Q: What does r2SCAN molecular dynamics give for the recoil ejection of N from the surface of clean VN(100) (one trajectory with 8.088 eV imparted along the outward normal to N lying 0.09 Å below the uppermost atom and held to the surface by 5 N-V bonds, 0.67 nm² surface cell at 0 K)?
A: The m(N) within the atomic spheres at t = 5.2 fs is 0.01 μB, the m(N) within the atomic spheres at t = 10.95 fs is 0.12 μB, the m(N) within the atomic spheres at t = 16.74 fs is 0.70 μB, the m(N) within the atomic spheres at t = 26.14 fs is 1.34 μB, the m(N) within the atomic spheres at t = 39.63 fs is 1.67 μB and the m(N) within the atomic spheres at t = 56.33 fs is 1.80 μB.